We ran r²SCAN on PbTi3O7 (space group P2_1/m) and found that its onset energy of strong light absorption (abs. coeff. 10/μm) is 3.519 eV, its reflectance at 589 nm is 20.06 %, its optical constant n at 589 nm is 2.622, its extinction coefficient at 589 nm is 0.000, its optical constant n at 193 nm is 2.282 and its extinction coefficient at 193 nm is 1.202. When Cu2HfSeS2 (space group P2_1/m) is calculated with r²SCAN, the onset energy of strong light absorption (abs. coeff. 10/μm) is 2.078 eV, the reflectance at 589 nm is 35.50 %, the optical constant n at 589 nm is 3.875, the extinction coefficient at 589 nm is 0.517, the optical constant n at 193 nm is 2.127 and the extinction coefficient at 193 nm is 1.475. We ran HSE06 on Cs2LiSb (space group Cmcm) and found that its onset energy of strong light absorption (abs. coeff. 10/μm) is 2.171 eV, its reflectance at 589 nm is 29.75 %, its optical constant n at 589 nm is 3.361, its extinction coefficient at 589 nm is 0.343, its optical constant n at 193 nm is 1.068 and its extinction coefficient at 193 nm is 0.967. When InAl2Ga2Sb5 (space group Imm2) is calculated with r2SCANh, the onset energy of strong light absorption (abs. coeff. 10/μm) is 2.171 eV, the reflectance at 589 nm is 38.02 %, the optical constant n at 589 nm is 4.177, the extinction coefficient at 589 nm is 0.398, the optical constant n at 193 nm is 0.973 and the extinction coefficient at 193 nm is 2.526. We ran r²SCAN on Pb2HfZrO6 (space group R-3) and found that its onset energy of strong light absorption (abs. coeff. 10/μm) is 3.688 eV, its reflectance at 589 nm is 18.88 %, its optical constant n at 589 nm is 2.537, its extinction coefficient at 589 nm is 0.000, its optical constant n at 193 nm is 2.513 and its extinction coefficient at 193 nm is 1.827. When SrLaCuS3 (space group Cmcm) is calculated with HSE06, the onset energy of strong light absorption (abs. coeff. 10/μm) is 3.826 eV, the reflectance at 589 nm is 18.76 %, the optical constant n at 589 nm is 2.528, the extinction coefficient at 589 nm is 0.000, the optical constant n at 193 nm is 2.549 and the extinction coefficient at 193 nm is 1.075. We ran r²SCAN on BaCu2O2 (space group I4_1/amd) and found that its onset energy of strong light absorption (abs. coeff. 10/μm) is 2.752 eV, its reflectance at 589 nm is 20.62 %, its optical constant n at 589 nm is 2.659, its extinction coefficient at 589 nm is 0.103, its optical constant n at 193 nm is 1.732 and its extinction coefficient at 193 nm is 0.917. We ran rMS-RPBEl on Cu2AlBS4 (space group C2) and found that its onset energy of strong light absorption (abs. coeff. 10/μm) is 3.102 eV, its reflectance at 589 nm is 23.63 %, its optical constant n at 589 nm is 2.892, its extinction coefficient at 589 nm is 0.002, its optical constant n at 193 nm is 2.757 and its extinction coefficient at 193 nm is 1.233. When YBi2ScO6 (space group P1) is calculated with r²SCAN, the onset energy of strong light absorption (abs. coeff. 10/μm) is 3.467 eV, the reflectance at 589 nm is 17.16 %, the optical constant n at 589 nm is 2.415, the extinction coefficient at 589 nm is 0.000, the optical constant n at 193 nm is 2.410 and the extinction coefficient at 193 nm is 1.563. We ran GGA-PBEsol on ScBiGa4Al2N8 (space group Pm) and found that its onset energy of strong light absorption (abs. coeff. 10/μm) is 1.721 eV, its reflectance at 589 nm is 22.06 %, its optical constant n at 589 nm is 2.639, its extinction coefficient at 589 nm is 0.549, its optical constant n at 193 nm is 2.003 and its extinction coefficient at 193 nm is 1.925. When zircon-type LuVO4 (space group I41/amd) is calculated with DD-RSH-CAM, the onset energy of strong light absorption (abs. coeff. 10/μm) is 6.584 eV, the reflectance at 589 nm is 10.64 %, the optical constant n at 589 nm is 1.968, the extinction coefficient at 589 nm is 0.000, the optical constant n at 193 nm is 2.685 and the extinction coefficient at 193 nm is 0.072. We ran GGA-PBEsol on Al2InGa3PAs5 (space group R3) and found that its onset energy of strong light absorption (abs. coeff. 10/μm) is 2.018 eV, its reflectance at 589 nm is 38.39 %, its optical constant n at 589 nm is 4.177, its extinction coefficient at 589 nm is 0.564, its optical constant n at 193 nm is 1.068 and its extinction coefficient at 193 nm is 2.564. When Hf3ZrO8 (space group Pm) is calculated with r²SCAN, the onset energy of strong light absorption (abs. coeff. 10/μm) is 5.466 eV, the reflectance at 589 nm is 16.27 %, the optical constant n at 589 nm is 2.352, the extinction coefficient at 589 nm is 0.000, the optical constant n at 193 nm is 3.261 and the extinction coefficient at 193 nm is 0.769. When Cu2ZnGeSe4 (space group Fmm2) is calculated with MVS, the onset energy of strong light absorption (abs. coeff. 10/μm) is 1.637 eV, the reflectance at 589 nm is 24.31 %, the optical constant n at 589 nm is 2.738, the extinction coefficient at 589 nm is 0.705, the optical constant n at 193 nm is 2.324 and the extinction coefficient at 193 nm is 1.696. When HfSSe (space group P2_1/m) is calculated with HSE06+D3(BJ), the onset energy of strong light absorption (abs. coeff. 10/μm) is 2.370 eV, the reflectance at 589 nm is 31.93 %, the optical constant n at 589 nm is 3.596, the extinction coefficient at 589 nm is 0.081, the optical constant n at 193 nm is 2.579 and the extinction coefficient at 193 nm is 1.721. When Ba3As2S8 (space group P-3m1) is calculated with r²SCAN, the onset energy of strong light absorption (abs. coeff. 10/μm) is 3.392 eV, the reflectance at 589 nm is 19.13 %, the optical constant n at 589 nm is 2.554, the extinction coefficient at 589 nm is 0.049, the optical constant n at 193 nm is 2.365 and the extinction coefficient at 193 nm is 1.725.